We ran LAK on r²SCAN geometries on an O atom (bonded to 1 In and 2 Ga; 2.43 Å from the defect) at interstitial H (charge -1; as H on metal; nearest metals Zn at 1.8 Å, Ga at 1.8 Å, In at 2.1 Å, In at 2.7 Å and Zn at 3.1 Å) in a-InGaZnO4 (remark: such values missed their lab check; a learned potential made the glass; usually not the lowest form at this charge) and found that its quadrupole coupling C_Q of ¹⁷O is 4.58 MHz.
We ran LAK on r²SCAN geometries on an O atom (bonded to 2 Ga and 1 Zn at 1.84 to 1.95 Å) in amorphous 1:1:2 indium-gallium-zinc oxide (defect-free, quenched sample 5) (remark: such values missed their lab check; a learned potential made the glass) and found that its quadrupole coupling C_Q of ¹⁷O is 4.72 MHz.
We ran r²SCAN with semicore states on an O atom (bonded to 2 In, 1 Ga and 1 Zn at 1.90 to 2.27 Å) in amorphous In-Ga-Zn oxide (In:Ga:Zn = 4:1:1) (defect-free, quenched sample 1) (remark: such values missed their lab check; a learned potential made the glass; the sign means little, as η is near 1) and found that its quadrupole coupling C_Q of ¹⁷O is -2.57 MHz.
We ran r2SCAN on an O atom (bonded to 3 In and 1 Zn; 2.46 Å from the defect) at an O vacancy holding two H (charge 0; as two H on metals; the missing O was bonded to 3 In and 1 Zn; nearest metals Zn at 1.9 Å, In at 2.1 Å, In at 2.2 Å, In at 2.7 Å and Zn at 3.2 Å) in amorphous In-Zn oxide (In:Zn = 1:1) (remark: such values missed their lab check; a learned potential made the glass) and found that its quadrupole coupling C_Q of ¹⁷O is 1.36 MHz and its field-gradient asymmetry η is 0.67.
When an O atom (bonded to 3 Ga at 1.82 to 1.95 Å) in a-Ga2O3 (defect-free, quenched sample 3) is calculated with LAK on r²SCAN geometries (remark: such values missed their lab check; a learned potential made the glass), the quadrupole coupling C_Q of ¹⁷O is 3.16 MHz.
When an O atom (of a hydroxyl; neighbours Ga at 1.93 Å (which has 5 O), In at 2.08 Å (6 O); H at 0.979 Å; 0.98 Å from the defect) at interstitial H (charge -1; as a hydroxyl; nearest metals Ga at 2.4 Å, In at 2.7 Å, In at 2.9 Å, Zn at 2.9 Å and In at 3.1 Å) in amorphous 2:1:1 indium-gallium-zinc oxide is calculated with HSE06 on r²SCAN geometries (remark: such values missed their lab check; a learned potential made the glass; the structure isn't a minimum in HSE06; it may ionize in a larger cell; metals trap two of the electrons, and in HSE06 such forms are almost never as stable as charge +1; includes a lasting rearrangement of the glass; the sign means little, as η is near 1), the quadrupole coupling C_Q of ¹⁷O is 6.75 MHz and the field-gradient asymmetry η is 0.88.
We ran LAK on r²SCAN geometries on an O atom (bonded to 3 In and 1 Zn; 3.35 Å from the defect) at an O vacancy holding two H (charge 0; as two H on metals; the missing O was bonded to 3 In and 1 Zn; nearest metals In at 2.1 Å, In at 2.2 Å, Zn at 2.3 Å, In at 3.1 Å and In at 3.2 Å) in amorphous In-Ga-Zn oxide (In:Ga:Zn = 10:1:1) (remark: such values missed their lab check; a learned potential made the glass) and found that its quadrupole coupling C_Q of ¹⁷O is 1.81 MHz.
We ran HSE06 on r²SCAN geometries on an O atom (bonded to 2 In and 1 Ga at 1.85 to 2.25 Å) in amorphous In-Ga-Zn oxide (In:Ga:Zn = 3:2:1) (defect-free, quenched sample 1) (remark: such values missed their lab check; a learned potential made the glass) and found that its quadrupole coupling C_Q of ¹⁷O is 5.33 MHz.
We ran HSE06 on r²SCAN geometries on an O atom (bonded to 2 In, 1 Ga and 1 Zn; 3.49 Å from the defect) at an O vacancy holding one H (charge +1; as H on metal; the missing O was bonded to 1 In, 1 Ga and 1 Zn; nearest metals Zn at 1.8 Å, In at 2.2 Å, Ga at 2.7 Å, Zn at 3.3 Å and Zn at 3.7 Å) in amorphous 1:3:2 indium-gallium-zinc oxide (remark: such values missed their lab check; a learned potential made the glass) and found that its quadrupole coupling C_Q of ¹⁷O is -3.14 MHz.
When an O atom (bonded to 2 In and 1 Zn; 2.90 Å from the defect) at an O vacancy holding one H (charge -1; as H on metal; the missing O was bonded to 2 In, 1 Ga and 1 Zn; nearest metals In at 1.8 Å, In at 1.9 Å, In at 2.7 Å, In at 3.3 Å and Ga at 3.6 Å) in amorphous In-Ga-Zn oxide (In:Ga:Zn = 5:1:3) is calculated with LAK on r²SCAN geometries (remark: such values missed their lab check; a learned potential made the glass; it may ionize in a larger cell; metals trap two of the electrons, and in HSE06 such forms are almost never as stable as charge +1), the quadrupole coupling C_Q of ¹⁷O is 2.97 MHz.
We ran HSE06 on r²SCAN geometries on an O atom (bonded to 3 Ga; 3.32 Å from the defect) at an O vacancy holding two H (charge 0; as two H on metals; the missing O was bonded to 3 In; nearest metals In at 2.1 Å, In at 2.1 Å, In at 2.1 Å, Ga at 3.2 Å and Zn at 3.7 Å) in amorphous 1:2:1 indium-gallium-zinc oxide (remark: such values missed their lab check; a learned potential made the glass) and found that its quadrupole coupling C_Q of ¹⁷O is 6.48 MHz.
We ran HSE06 on r²SCAN geometries on an O atom (bonded to 3 In at 2.06 to 2.11 Å) in amorphous 4:2:3 indium-gallium-zinc oxide (defect-free, quenched sample 6) (remark: such values missed their lab check; a learned potential made the glass) and found that its quadrupole coupling C_Q of ¹⁷O is 4.83 MHz.
We ran LAK on r²SCAN geometries on an O atom (bonded to 2 In and 2 Zn; 3.21 Å from the defect) at interstitial H (charge +1; as a hydroxyl; nearest metals Zn at 2.6 Å, Ga at 2.7 Å, Zn at 2.8 Å, Zn at 2.8 Å and In at 2.9 Å) in amorphous In-Ga-Zn oxide (In:Ga:Zn = 5:1:6) (remark: such values missed their lab check; a learned potential made the glass) and found that its quadrupole coupling C_Q of ¹⁷O is 2.94 MHz.
We ran r2SCAN on an O atom (bonded to 2 In and 1 Ga; 3.35 Å from the defect) at interstitial H (charge +1; as a hydroxyl; nearest metals Zn at 2.5 Å, Ga at 2.5 Å, In at 2.6 Å, In at 2.8 Å and In at 2.9 Å) in amorphous 3:1:2 indium-gallium-zinc oxide (remark: such values missed their lab check; a learned potential made the glass) and found that its quadrupole coupling C_Q of ¹⁷O is 5.11 MHz and its field-gradient asymmetry η is 0.55.
When an O atom (bonded to 3 In and 1 Ga at 1.95 to 2.51 Å) in amorphous In-Ga oxide (In:Ga = 3:1) (defect-free, quenched sample 4) is calculated with r²SCAN with semicore states (remark: such values missed their lab check; a learned potential made the glass), the quadrupole coupling C_Q of ¹⁷O is 3.76 MHz.
We ran HSE06 on r²SCAN geometries on an O atom (bonded to 1 In and 4 Zn; 2.95 Å from the defect) at an O vacancy holding one H (charge +1; as H on metal; the missing O was bonded to 1 In and 3 Zn; nearest metals Zn at 2.0 Å, Zn at 2.0 Å, In at 2.4 Å, Zn at 2.4 Å and Zn at 3.2 Å) in amorphous indium zinc oxide with an atomic In:Zn ratio of 1:3 (remark: such values missed their lab check; a learned potential made the glass) and found that its quadrupole coupling C_Q of ¹⁷O is 1.64 MHz.
We ran r2SCAN on an O atom (bonded to 4 Zn; 3.59 Å from the defect) at an O vacancy holding one H (charge +1; as H on metal; the missing O was bonded to 1 In and 3 Zn; nearest metals Zn at 1.9 Å, Zn at 2.0 Å, In at 2.4 Å, Zn at 2.8 Å and Zn at 3.1 Å) in amorphous indium zinc oxide with an atomic In:Zn ratio of 1:5 (remark: such values missed their lab check; a learned potential made the glass) and found that its quadrupole coupling C_Q of ¹⁷O is 3.05 MHz and its field-gradient asymmetry η is 0.48.
We ran LAK on r²SCAN geometries on an O atom (bonded to 2 In and 1 Zn at 1.95 to 2.13 Å) in amorphous indium zinc oxide with an atomic In:Zn ratio of 1:2 (defect-free, quenched sample 1) (remark: such values missed their lab check; a learned potential made the glass) and found that its quadrupole coupling C_Q of ¹⁷O is 3.64 MHz.
When an O atom (bonded to 3 Ga; 3.56 Å from the defect) at an O vacancy (charge 0; the missing O was bonded to 3 Ga; nearest metals Ga at 1.4 Å, Ga at 1.6 Å, Ga at 2.1 Å, Ga at 2.8 Å and Ga at 3.4 Å) in amorphous In-Ga-Zn oxide (In:Ga:Zn = 1:4:1) is calculated with HSE06 on r²SCAN geometries (remark: such values missed their lab check; a learned potential made the glass), the quadrupole coupling C_Q of ¹⁷O is 6.07 MHz.
When an O atom (bonded to 4 In at 2.09 to 2.52 Å) in a-In2O3 (defect-free, quenched sample 1) is calculated with r2SCAN (remark: such values missed their lab check; a learned potential made the glass), the quadrupole coupling C_Q of ¹⁷O is 2.34 MHz and the field-gradient asymmetry η is 0.18.
When an O atom (bonded to 3 In and 1 Zn; 3.23 Å from the defect) at interstitial H (charge +1; as a hydroxyl; nearest metals Zn at 2.5 Å, Zn at 2.6 Å, In at 2.8 Å, Zn at 2.9 Å and Zn at 3.0 Å) in amorphous 2:1:2 indium-gallium-zinc oxide is calculated with r2SCAN (remark: such values missed their lab check; a learned potential made the glass), the quadrupole coupling C_Q of ¹⁷O is -0.89 MHz and the field-gradient asymmetry η is 0.87.
We ran r2SCAN on an O atom (bonded to 3 Ga; 2.54 Å from the defect) at an O vacancy (charge +2; the missing O was bonded to 4 Ga; nearest metals Ga at 2.2 Å, Ga at 2.2 Å, Ga at 2.5 Å, Ga at 2.7 Å and Ga at 3.5 Å) in amorphous indium gallium oxide with an atomic In:Ga ratio of 1:5 (remark: such values missed their lab check; a learned potential made the glass) and found that its quadrupole coupling C_Q of ¹⁷O is 5.81 MHz and its field-gradient asymmetry η is 0.06.
We ran HSE06 on r²SCAN geometries on an O atom (bonded to 3 Ga at 1.87 to 1.93 Å) in amorphous indium gallium oxide with an atomic In:Ga ratio of 1:2 (defect-free, quenched sample 2) (remark: such values missed their lab check; a learned potential made the glass) and found that its quadrupole coupling C_Q of ¹⁷O is 6.02 MHz.
When an O atom (bonded to 2 Ga and 1 Zn; 3.26 Å from the defect) at interstitial H (charge -1; as a hydroxyl; nearest metals Zn at 2.4 Å, Zn at 2.5 Å, Zn at 2.6 Å, Zn at 2.8 Å and Ga at 2.8 Å) in amorphous gallium zinc oxide with an atomic Ga:Zn ratio of 2:1 is calculated with r2SCAN (remark: such values missed their lab check; a learned potential made the glass; metals trap two of the electrons, and in HSE06 such forms are almost never as stable as charge +1; includes a lasting rearrangement of the glass), the quadrupole coupling C_Q of ¹⁷O is 5.78 MHz and the field-gradient asymmetry η is 0.32.